First-principles data

r2SCAN with HSE06 band edges predicts that Co on Zr's site in PbZrO3 (space group Pbam) (remark: less sure for a partly filled d or f shell; the host's gap is unsure; this method missed its lab check) has a charge-state transition level (6+/+) referenced to the VBM of 0.48 eV, a charge-state transition level (6+/+) under the CBM of 3.38 eV, a charge-state transition level (−/2−) referenced to the VBM of 1.62 eV, a charge-state transition level (−/2−) under the CBM of 2.24 eV, a charge-state transition level (2−/5−) referenced to the VBM of 3.55 eV and a charge-state transition level (2−/5−) under the CBM of 0.31 eV.
HISS predicts that a H interstitial defect next to Sn substituting for Hf in monoclinic hafnia (total spin moment of 1 μB in the -2 charge state and 0 μB in the -3 charge state) (remark: one charge is never the lowest (negative U); the pair isn't bound at some charges; such values missed their lab check) has a ΔE_rel at q = -2, initial geometry q = -3 of 1.34 eV, a dimensionless Huang–Rhys coupling constant S for the defect relaxing in charge state -2 from its charge -3 geometry of 35, a 1D effective phonon energy ħΩ, charge -2, -2/-3 CCD of 33 meV, a ΔE_rel at q = -3, initial geometry q = -2 of 1.33 eV, a dimensionless Huang–Rhys coupling constant S for the defect relaxing in charge state -3 from its charge -2 geometry of 37 and a 1D effective phonon energy ħΩ, charge -3, -2/-3 CCD of 32 meV.
ωB97M-V//ωB97X-D3(BJ) gives gaseous PMe2(NEtMe) (name: (ethylmethylamino)dimethylphosphine) a N 2p AO contribution to the ionized MO (vertical ionization) of 65 %, a C 2p AO contribution to the ionized MO (vertical ionization) of 15 %, a H 1s AO contribution to the ionized MO (vertical ionization) of 11 % and a root-mean-square orbital radius r_rms of the electron removed by vertical ionization of 1.7 Å.
r²SCAN predicts that an O atom (neighbours Ga at 1.81 Å (which has 4 O), In at 2.07 Å (5 O), In at 2.14 Å (4 O); 4.47 Å from the defect) at an O vacancy holding one H (charge 0; as H on metal; the missing O was bonded to 2 In and 1 Zn; nearest metals In at 2.0 Å, Zn at 2.1 Å, In at 2.6 Å, Ga at 3.2 Å and Ga at 3.3 Å) in a-InGaZnO4 cooled at a rate of 270 × 10¹² K/s (remark: a learned potential made the glass; it may ionize in a larger cell; this form is never the stable one in HSE06) has a s-like net spin within the atom's PAW radius of 0.007 electrons and a p-orbital spin population in the atom's PAW sphere of 0.032 electrons.
binary-encounter-Bethe (BEB) theory on G0W0 levels//ωB97X-D3(BJ) predicts that gaseous Rh(MeCp)(CO) (name: carbonyl(methylcyclopentadienyl)rhodium) (remark: not checked against measurements; a ground state's spin is unsure) has a Maxwellian-averaged ionization rate coefficient at an electron temperature of 2 eV of 1.7e-15 m³/s, a Maxwellian-averaged ionization rate coefficient at an electron temperature of 3 eV of 9.1e-15 m³/s, a Maxwellian-averaged ionization rate coefficient at an electron temperature of 5 eV of 4.5e-14 m³/s and a Maxwellian-averaged ionization rate coefficient at an electron temperature of 10 eV of 1.9e-13 m³/s.
rev-vdW-DF2//r2SCAN+rVV10 gives the removal of one surface atom as SiF4(g) on (2×1)-reconstructed Si(100) with one Br on every dimer atom after Br→F exchange of 3.4 per nm² (surface area of 1.18 nm² per cell) (remark: not checked against measurements; an upper bound) an E_removal (easiest site found, any ligands from the surface) of 4.18 eV.
ωB97M-V//r2SCAN+rVV10 gives the etch reaction ZnCl2(s) + 2 HI(g) → ZnI2(g) + 2 HCl(g) of bulk ZnCl2 (space group Pna21) (remark: only r2SCAN+rVV10 has a lab check's verdict) a net reaction energy per atom removed of 1.04 eV.
PW6B95-D3(BJ)//ωB97X-D3(BJ) gives the gas-phase oxidative addition of CH3OH to Pt(CH2CHCH2)2 to form PtH(CH2CHCH2)2(CH3O) (remark: the same calculation in ωB97M-V missed its lab check on transition metals' reaction enthalpies; a species has a lower, rearranged form) an enthalpy change of the reaction at 298 K of 121.4 kJ mol⁻¹.